First-principles data

| Compound | Space group | System | Method | Remark | Result | experiment |
|---|---|---|---|---|---|---|
| PbO2 | Pnma, no. 62 | - | r²SCAN | - | first-step weight loss due to O2 release 4.5 % | - |
| LuAg | Pm-3m, no. 221 | - | r²SCAN | - | formation energy -0.3 eV per atom | - |
| Heusler ErPd2Sn | - | - | r²SCAN | 4f moments left out | net magnetic moment μ 0.0 μB per atom | - |
| NaNbS2 | P6_3/mmc, no. 194 | - | HSE | - | theoretical band gap E_g 1.1 eV | - |
| Hg3Te2Cl2 | I2_13, no. 199 | - | r²SCAN+D4 | - | crystal density 7.47 g cm⁻³; decomposition energy ΔE_d (compound minus competing phases) -53 meV per atom | density 7.12 g/cm³ (powder) |
| AgGeBr3 | R3c, no. 161 | - | vdW-DF-cx | - | average volume per atom 27 Å^3/atom | - |
| MnTi2Br6 | P-31m | double counting: following, kelvin: 600 | PBEsol+DMFT at 600 K, paramagnetic | - | paramagnetic bandgap E_g calculated with DMFT 1.1 eV; largest long-lived local moment along one axis in paramagnetic DMFT 4.9 μ_B; largest DMFT instantaneous on-site magnetic moment (z component) 4.88 μ_B | - |
| ScPtSi | Pnma, no. 62 | - | r²SCAN | - | shear modulus 67 GPa; Young's modulus of elasticity 177 GPa | - |
| BaLa3O4N | Cmc2_1, no. 36 | - | GGA-PBE | - | crystal density 6.18 g cm⁻³; cohesive energy of the solid 6.29 eV per atom | - |
| PrAgGa | Imm2 | - | r²SCAN | - | crystal density 7.72 g cm⁻³; decomposition energy ΔE_d (compound minus competing phases) 1 meV per atom; density of states at the Fermi energy 0.49 per eV per atom | - |
| TlBrO3 | R3m, no. 160 | - | r²SCANh | - | formation energy -0.2 eV per atom | TlBrO3 (phase not stated): formation enthalpy -136.4 kJ/mol, or -0.2827 eV/atom (298 K) |
| LiCu2P | P-3m1, no. 164 | - | r²SCAN | - | crystal density 5.29 g cm⁻³; decomposition energy ΔE_d (compound minus competing phases) 45 meV per atom; cohesive energy of the solid 3.52 eV per atom; density of states at the Fermi energy 0.10 per eV per atom | - |
| RuIF5 | P-1, no. 2 | - | r²SCAN+rVV10 | - | net magnetic moment μ 0.0 μB per atom | - |
| KCoF4 | Cmcm, no. 63 | transition: Néel | r²SCAN+U fit to orders, mean field | - | molecular-field Néel point (fit to ordered spin states) 483 K | - |
| BiHfTaO6 | Pna2_1, no. 33 | - | r²SCAN | - | average volume per atom 13 Å^3/atom | - |
| HfNbNi4Si4 | P4/mmm | - | r²SCAN | - | net magnetic moment μ 0.0 μB per atom | - |